Computed values

monoclinic Nb2O5 (diniobium pentoxide) in P2/m
functional: MACE-MPA-0+D3(BJ) (machine-learned potential)
remark: doubtful
energy relative to the I4/mmm structure: -172.3 meV/atom

orthorhombic Ta2O5 (ditantalum pentoxide) in Pbam
functional: r²SCAN
energy relative to the I4/mmm structure: -63.27 meV/atom

trigonal Mg2SiO4 (dimagnesium silicate) in P-3m1
functional: RPBE
remark: doubtful: it includes the strain energy of another functional's geometry
energy relative to the I4/mmm structure: -75.26 meV/atom